Calculated properties

- hafnium palladium hydride Hf2PdH2 [I4/mmm], r²SCAN geometry: r2SCAN + Boltzmann transport with a constant relaxation time (remark: this method missed its lab check on Hall coefficients for a constant mean free path; a component's sign depends on the scattering that is assumed) normal Hall coefficient at 295 K (low field along a, negative for n-type conduction) -1.01 ×10⁻¹⁰ m³/C, low-field ordinary Hall coefficient RH at 295 K for B ∥ c 0.554 ×10⁻¹⁰ m³/C, ordinary Hall coefficient R0 in the weak-field limit at 295 K, averaged over directions (negative for electron-like carriers) -0.491 ×10⁻¹⁰ m³/C